DFT results

transition-state theory on rev-vdW-DF2//r²SCAN+rVV10 (no better than guessing on published processes) predicts that the initial uptake of tricarbonyl(1,3-cyclohexadiene)ruthenium after the inhibitor acetic acid (100 Pa; a layer with a one-molecule gap in each cell wherever it stays) on bare TiN(100) surface versus an amorphous SiO₂ surface with 4.1 OH per nm² (under 10 Pa of precursor) (remark: this method missed its lab check on sticking probabilities; first steps on ideal surfaces, not a film's selectivity; one patch of a glass that a learned potential made; the limits are for a further step that takes 1 s or no time; the slab has a lower form; this approach missed its lab check on selectivity; uptake on TiN(100) is rough) has a lower bound of log10 of the TiN(100)-to-SiO₂ uptake-rate ratio at 150 °C of -1.5 and a log10(r_TiN(100)/r_SiO₂) upper bound (150 °C) of 4.0.